Simulation summary

At the r²SCAN+rVV10 level, a free-standing (010) film of 8 cation layers cut from non-polar orthorhombic (Pbcn) Hf0.5Zr0.5O2 (indexed on a 4.9 × 5.7 × 5.2 Å cell, Hf and Zr in alternate planes, bare) (remark: not checked against measurements) shows a surface excess stress parallel to the cell edge of length 4.95 Å (positive values indicate tension) of 1.05 N/m, an in-plane surface stress normal to the 4.95 Å lattice vector (positive = tensile) of 3.25 N/m and an absolute shear surface stress along the 4.95 Å lattice vector of 4.77 N/m.